Computed values

Crystal, System, Theory, Remark, q_Bader of the reacting W atom at the transition state [e], q_Bader of the reacting S atom at the transition state [e], q_Bader of the reacting Al atom at the transition state [e], q_Bader of the reacting C atom at the transition state [e]
clean W(110) surface, "reaction [S]* + AlMe2(OiPr) → Me* + [S]AlMe(OiPr)* (AlMe2(OiPr) = isopropoxodimethylaluminium) at a full inhibitor layer of butanethiol (bound by BuSH → C4H9* + S* + ½ H2; 2.7 per nm²), 1.48 nm² periodic slab model", r²SCAN+rVV10, an unconfirmed saddle, 0.17, -1.19, 2.41, -0.74